Calculated properties

substitutional Sn on Si sites at the Σ11 (113)[1-10] symmetric tilt grain boundary of fluorite-type CoSi2, 1 solute atom per 0.94 nm² / RPBE (remark: not checked against measurements) / ΔE_seg for the lowest-energy segregation site, bulk CoSi2 substitutional reference (negative = attractive): -0.86 eV